Calculated properties

| formula | space group | system | method | remark | result |
|---|---|---|---|---|---|
| the reaction HCN* → CH* + N* on Si-terminated NbSi2(10-12) precovered with 2.0 N per nm² | - | 1.53 nm² cell | harmonic transition-state theory on RPBE//rev-vdW-DF2 | the surface itself rearranges; the search may have missed a lower arrangement of the layer | log10 of the forward rate coefficient in s⁻¹ at 200 °C 3.2; log10 of the forward rate coefficient in s⁻¹ at 300 °C 4.9; log10 of the forward rate coefficient in s⁻¹ at 400 °C 6.2; log10 kb (s⁻¹ per site, unit coverages) at 300 °C -1.9 |
| O_i point defect near the interface of a-HfO₂ on a-InGa₃Zn₂O₈ | - | 0.0 Å into the amorphous HfO2 from interface 2, bonded to 2 O at charge +2, bonded to 2 Hf + 1 In + 1 Zn at charge -2 | HSE06 | one site in one model; includes a wider rearrangement of the stack; the defect moves or rebonds away from this site; not converged with the cell's size; its depth differs with its charge; this method missed its lab check | effective Hubbard correlation energy U of the defect at charge 0 0.99 eV |
| porous organosilicate glass (SiCOH) with a CH3:Si ratio of 2:3 (Si₂₇C₁₈O₄₅H₅₄ model) | - | one NO molecule, at one cell's lowest site, centred 2.43 Å from the nearest atom of the undisturbed glass, closest contact O to H 2.72 Å | PBE0-D3(BJ) on r2SCAN+rVV10 geometries | not checked against measurements; the glass is a bond-switching model; the search can miss sites where the gas takes an electron or reacts | energy of solution from the gas phase (negative if energetically favourable) -0.18 eV |
| amorphous InGaZnO_x (In/Ga/Zn molar ratio 4/1/1) | - | O atom (bonded to 3 In; 3.30 Å from the defect) at interstitial H (charge +1; as a hydroxyl; nearest metals In at 2.4 Å, In at 2.6 Å, In at 2.7 Å, Ga at 2.8 Å and Ga at 2.8 Å) | r²SCAN | not checked against measurements; a learned potential made the glass; includes a lasting rearrangement of the glass; without the cell's charged background, about 0.2 eV higher per unit of positive charge; with the core hole its sign may differ | initial-state oxygen 1s core-electron binding energy minus its mean value in the film without defects -0.56 eV; initial-state chemical shift of the O 1s XPS binding energy from the same atom's defect-free value -0.05 eV |
| amorphous InGaZnO_x (In/Ga/Zn molar ratio 2/1/3) | - | In atom (bonded to 5 O; to 6 O without the defect; 2.25 Å from the defect) at an O vacancy (charge 0; the missing O was bonded to 1 In, 1 Ga and 1 Zn; nearest metals Ga at 1.7 Å, Zn at 1.7 Å, In at 2.2 Å, In at 3.0 Å and Zn at 3.3 Å) | r²SCAN | such values missed their lab check, which had only other elements; a learned potential made the glass | indium-115 quadrupolar coupling C_Q 189 MHz; EFG asymmetry parameter η 0.88 |
| gaseous Ti(NH2)F3 | - | - | ωB97X-D3(BJ) | - | permanent dipole moment 2.88 D |
| GaN | - | Mo_Ga center, charge +2, spin 1/2, about Cs symmetry, nucleus: Ga with 4 N at 1.92 to 2.03 Å, 3.22 Å from the atom with the most spin, mean of 2 alike | HSE06 | the isotropic part lacks core polarization | ⁶⁹Ga A-tensor eigenvalue of least magnitude 67.8 MHz; gallium-69 hyperfine parameter along the principal axis of second-strongest coupling 68.2 MHz; ⁶⁹Ga A-tensor eigenvalue of largest magnitude 82.1 MHz |
| Ru(acac)2(CO)2 adsorbed on Ru(10-15) precovered with 5.9 CO per nm² | - | 1.69 nm² cell, acac: acetylacetonate | rev-vdW-DF2 | this method missed its lab check on clean surfaces | adsorption energy E_ads (negative = bound) -2.85 eV |
| initially bare Al(111), then modified (added H: 4.8 per nm²) | - | recoil ejection of AlH from the surface, kick along the outward normal to the group AlH as a whole, which has 3 Al-Al and 2 Al-H bonds to the surface and whose Al lies 1.49 Å below the highest atom, 0.83 nm² cell at 0 K, one trajectory after a recoil of 1.689 eV | r2SCAN molecular dynamics | - | change in potential energy ΔU at t = 16.19 fs 0.51 eV; change in potential energy ΔU at t = 40.39 fs 1.04 eV; change in potential energy ΔU at t = 79.67 fs 1.23 eV; change in potential energy ΔU at t = 148.91 fs 1.42 eV |
| hexagonal La₂O₃ | P3̄m1, No. 164 | F_O–Al_La center, charge 0, spin 1/2, on the O site with 6 La at a mean 2.73 Å, about C1 symmetry, nucleus: La with 7 O at 2.33 to 2.74 Å, 6.68 Å from the atom with the most spin | PBEsol on HSE06 geometries | the cell is far too small for this state; the isotropic part lacks core polarization | isotropic HFCC for lanthanum-139 21.7 MHz; anisotropic HF constant b of ¹³⁹La (defined by A∥ = a + 2b) -0.35 MHz |
| amorphous In-Zn-O with In:Zn = 1:2 | - | O atom (bonded to 1 In and 3 Zn; 2.83 Å from the defect) at an O vacancy holding two H (charge 0; as two H on metals; the missing O was bonded to 1 In and 3 Zn; nearest metals Zn at 1.9 Å, Zn at 2.0 Å, In at 2.1 Å, Zn at 2.7 Å and Zn at 2.9 Å) | LAK on r2SCAN geometries | such values missed their lab check; a learned potential made the glass | ¹⁷O NMR quadrupolar coupling parameter C_Q -1.62 MHz |
| aqueous-phase scission of the tungsten–oxygen bond in WO₂(OH)-OWO₂OH (a molecular model for WO₃) by the HF₂⁻ ion | - | 6 further explicit waters, etchant at 1 mol/L, a path on which the metal first binds the new group | PBE0-D3(BJ)/SMD//B3LYP-D4 | this method missed its lab check; the metal has fewer neighbors than in many solids, so may react far more easily than its film; the metal may hold too few waters; ωB97M-V's barriers on metals are below measured ones; forms with a further bridge, which can be much lower, were left out | Gibbs free energy barrier at 25 °C (largest rise from the reactants or any preceding minimum) 56.4 kJ/mol; lg(k/s⁻¹) per bond from Eyring theory at 25 °C and c(etchant) = 1 mol/L 2.9 |